Simulation summary

spin-polarised G0W0@HSE06 (with PBEsol+U's spin-orbit coupling added) run on Magnéli phase V4O7, start: HSE06 finished: band gap by G0W0 from HSE06 with spin-orbit coupling = 1.02 eV, splitting of the conduction edge between the spins by G0W0 from HSE06 with spin-orbit coupling = 0.51 eV, margin from the conduction edge up to the lowest empty d level by G0W0 from HSE06 with spin-orbit coupling = 0.00 eV